First-principles data

Q: What does DFT-PBEsol give for Nb3N2 (R-3c)?
A: The second-order elastic constant C33 is 446.6 GPa, the second-order elastic constant C44 is 146.3 GPa, the VRH Poisson's ratio is 0.297, the longitudinal sound velocity vl (polycrystalline) is 7.560 km/s, the S-wave velocity of the polycrystalline material is 4.060 km/s and the Debye temperature ΘD from the average sound velocity is 586.6 K.